{"compound": "substitutional Hf at a site 1.8 Å below the Rh(100) surface", "method": "BEEF-vdW on rescaled rev-vdW-DF2 geometries", "remark": "the same calculation in rev-vdW-DF2 missed its lab check on pure metals", "reaction energy ΔE for host + Hf(s) → Hf-substituted host + Rh(s) [eV]": -2.79, "ΔE_seg (this site minus the equivalent site at 3.7 Å depth) [eV]": -0.45}
{"compound": "GaN (gallium nitride)", "system": "Li-vacancy pair (Li_Ga–V_N), most favourable atomic arrangement for each defect charge", "method": "HSE06", "remark": "its two charges lie on unlike sites or axes; not checked against measurements", "Fermi level above E_V at which the stable charge state changes between +1 and -1, for a hydrostatic volume change of -1.5% [eV]": 1.200, "Fermi level above E_V at which the stable charge state changes between +1 and -1, for a hydrostatic volume change of +1.5% [eV]": 1.395, "thermodynamic transition level ε(+1/-1) relative to the valence band maximum under -2% biaxial strain in the (001) plane [eV]": 0.983, "thermodynamic transition level ε(+1/-1) relative to the valence band maximum under +2% biaxial strain in the (001) plane [eV]": 1.452, "thermodynamic transition level (+1/-1) relative to the valence band maximum, uniaxial stress along [100] giving -1% strain, energetically preferred orientation [eV]": 1.212, "thermodynamic transition level (+1/-1) relative to the valence band maximum, uniaxial stress along [100] giving +1% strain, energetically preferred orientation [eV]": 1.320}
{"compound": "AlN (aluminum nitride)", "system": "Sc substituting for Al (Sc_Al), neutral, defect concentration 1 × 10²⁰ cm⁻³", "method": "HSE06 (partly with r2SCAN force constants) + T-matrix and Boltzmann transport", "remark": "the same calculation in r2SCAN missed its lab check", "mean phonon-defect scattering rate at 2 THz (mass perturbation only) [ns⁻¹]": 0.055, "mean phonon-defect scattering rate at 3 THz (mass perturbation only) [ns⁻¹]": 0.32, "mean phonon-defect scattering rate at 4 THz (mass perturbation only) [ns⁻¹]": 1.2, "mean phonon-defect scattering rate at 6 THz (mass perturbation only) [ns⁻¹]": 14, "mean phonon-defect scattering rate at 8 THz (mass perturbation only) [ns⁻¹]": 35, "mean phonon-defect scattering rate at 12 THz (mass perturbation only) [ns⁻¹]": 27}
{"compound": "α-cristobalite SiO2(101) with 4.9 single silanols per nm²", "system": "reaction O-AlMeCl* + H2O + H2O → O-AlCl(OH)* + CH4 + H2O (co-reactant's ligand exchange; following O-H* + AlMe2Cl → O-AlMeCl* + CH4; the grafted Al is bonded to one O and one OH of the surface), 1.63 nm² cell", "method": "transition-state theory on rev-vdW-DF2//r2SCAN+rVV10", "remark": "r2SCAN+rVV10 missed its lab check on barriers", "log₁₀ of the first-order rate constant for reaction from the adsorbed state, in s⁻¹, at 100 °C": -0.2, "log₁₀ of the first-order rate constant for reaction from the adsorbed state, in s⁻¹, at 200 °C": 2.4, "log₁₀ of the first-order rate constant for reaction from the adsorbed state, in s⁻¹, at 300 °C": 4.0, "log₁₀ of the first-order rate constant for reaction from the adsorbed state, in s⁻¹, at 400 °C": 5.2}
{"compound": "a-In-Zn-O (cation ratio In:Zn = 1:5)", "system": "Zn atom (bonded to 4 O at 1.95 to 2.07 Å), non-defective cell, melt-quench realization 1", "method": "r2SCAN", "remark": "such values missed their lab check; a learned potential made the glass", "⁶⁷Zn NQCC (C_Q) [MHz]": 25.3, "η_Q": 0.61}
{"compound": "reaction Pt(CH3)3Cp(g) + 2 H2(g) → Pt(s) + CpH(g) + 3 CH4(g)", "method": "RPBE//rev-vdW-DF2", "remark": "this method missed its lab check, putting depositions too far uphill", "electronic energy of reaction [eV]": -3.58, "free energy of reaction, ΔG_r, at 200 °C and a partial pressure of 1 bar for each gas [eV]": -3.97, "free energy of reaction, ΔG_r, at 300 °C and a partial pressure of 1 bar for each gas [eV]": -4.09, "free energy of reaction, ΔG_r, at 400 °C and a partial pressure of 1 bar for each gas [eV]": -4.20}
{"compound": "bare Ru(0001) surface", "system": "reaction MoCl5 → MoCl4* + Cl* at a full inhibitor layer of trimethoxy(propyl)silane (bound by Si(nPr)(OMe)3 → SiC6H15O3* + ½ H2; 1.9 per nm²), in-plane cell area 1.57 nm²", "method": "r2SCAN+rVV10", "remark": "an unconfirmed saddle; the inhibitors move aside, over an unknown barrier", "q_Bader of the reacting Ru atom at the transition state [e]": 0.13, "q_Bader of the reacting Mo atom at the transition state [e]": 1.46, "q_Bader of the reacting Cl atom at the transition state [e]": -0.54}
{"compound": "Mo", "space_group": "Im-3m, cubic", "system": "freestanding 1.18 nm (111) film, thickness 13 ML, temperature 300 K, current direction [10-1]", "method": "PBEsol on rescaled r2SCAN geometries", "remark": "not checked against measurements", "width-normalized ballistic conductance [G₀/nm]": 7.71, "Sharvin conductance per unit area [×10¹⁵ S/m²]": 0.509, "Sharvin conductance per unit area relative to the bulk value": 0.412, "relative conductivity σ/σ_bulk (constant-τ approximation, same τ for both)": 0.146}
{"compound": "a-In-Ga-O (cation ratio In:Ga = 1:5)", "system": "O atom (neighbours Ga at 1.87 Å (which has 4 O), Ga at 2.01 Å (5 O), Ga at 2.09 Å (5 O), In at 2.34 Å (6 O); 2.43 Å from the defect) at interstitial H (charge -1; as H on metal; nearest metals Ga at 1.7 Å, In at 2.3 Å, Ga at 2.5 Å, In at 2.8 Å and In at 3.1 Å)", "method": "r2SCAN", "remark": "such values missed their lab check; a learned potential made the glass; usually not the lowest form at this charge", "¹⁷O quadrupole coupling constant (C_Q) [MHz]": -2.30, "η_Q": 0.19}
{"compound": "gaseous Sn(OtBu)3⁺", "system": "cation of: tris(tert-butoxo)tin", "method": "ωB97M-V//ωB97X-D3(BJ)", "lowest-energy spin multiplicity": 1}
{"compound": "activated complex through which N2H4 oxidatively adds to RhCl(CO) in the gas phase to yield Rh(NH2)2Cl(CO)", "system": "triplet pathway", "method": "ωB97X-D3(BJ)", "absolute value of the imaginary frequency [cm-1]": 946, "sum of Hirshfeld atomic charges Σq over the fragment from reactant 1 [e]": -0.13, "integrated spin density on the atoms of reactant 1": 1.40}
{"compound": "glassy In2O3", "system": "O atom (bonded to 4 In; 3.78 Å from the defect) at interstitial H (charge +1; as a hydroxyl; nearest metals In at 2.6 Å, In at 2.6 Å, In at 2.6 Å, In at 3.1 Å and In at 3.5 Å)", "method": "r2SCAN", "remark": "such values missed their lab check; a learned potential made the glass; the sign means little, as η is near 1", "¹⁷O quadrupole coupling constant (C_Q) [MHz]": 2.34, "η_Q": 0.95}